monoclinic BiLaO6Sb [P21/c] | r2SCAN+rVV10 | formation energy: -2.12 eV/atom
monoclinic Ga2Si [P2/c] | r²SCAN | V/N: 19.7 Å³ per atom
CuCr2O4 [Pnma] | r2SCAN+U | stabilisation energy of spiral magnetic order with respect to the lowest-energy collinear order: 0.0 meV per magnetic atom | spin-spiral twist rate q: 0 ° per nm | departure from collinearity between the closest mutually rotated neighbouring moments in the spiral: 0.00 deg
NaCuHfS3 [Cmcm] | r²SCAN | V/N: 19.3 Å³ per atom
orthorhombic As4ScSr3Y [Cmc21] | r²SCAN | formation energy: -1.38 eV/atom
monoclinic O6SnTi2 [C2/c] | r2SCAN+rVV10 | magnetic moment: 0.00 μB/atom
Be2C [P63/mmc] | r2SCANh | magnetic moment: 0.00 μB/atom
monoclinic As2CaFe [P21/m], double counting: fixed, bands: pbesol, kelvin: 600 | PBEsol+DMFT at 600 K with a fixed double counting, paramagnetic | energy gap from paramagnetic DMFT: 0.0 eV | m*/m_DFT from DMFT: 2.60 | DMFT Sommerfeld coefficient per mole of formula units: 14.2 mJ/(mol K²) | DMFT long-time local moment along one axis in the paramagnetic state, maximum over sites: 1.27 μB | largest equal-time local moment ⟨m_z²⟩^(1/2) from dynamical mean-field theory (DMFT): 2.18 μB